Calculations on a zirconium atom occupying a niobium lattice site (Zr_Nb) (14-fold site) in Ta2Nb2W7Mo in No. 156 (substituted fraction x = 1/6) with DFT-PBEsol yield a substitution energy of 0.55 eV.
With r2SCAN+D3(BJ), we obtain for a neutral S vacancy (site 3 of 6) in SnPtS3Te in Cm (24-atom cell) a mean density of states in a window of roughly ±0.4 eV centred on E_F of 0.138 states/eV per atom.
With DFT-HSE06, we obtain for the (10-11) facet of Zr2N2Se in No. 194 (film thickness 9.2 Å) a calculated minimum direct energy gap of 1.891 eV.
With vdW-DF, we obtain for a neutral barium self-interstitial (Ba_i) in BaScAsO5 in No. 15 (simulation box of 32 atoms) a calculated largest energy gap near the Fermi level of 2.696 eV and a calculated gap between the highest occupied and lowest unoccupied levels of 2.696 eV.
With PET-OMAD-S (machine-learned potential), we obtain for SnGeSe4 in No. 112 an E_form of -0.24 eV atom⁻¹.
With DFT (LDA), we obtain for the (100) surface of Hf2Ni2Zn3 in C2/m (8.2 Å film) an E_vac − E_F of 3.70 eV.
Calculations on the (11-20) facet of Pd2NiAu in No. 166 (film thickness 6.9 Å) with DFT-r2SCAN yield a surface energy of 1.64 J/m².
Calculations on the (11-20) facet of Na6AsBi in No. 187 (film thickness 13.1 Å) with HISS yield an electron affinity (EA) of 3.23 eV.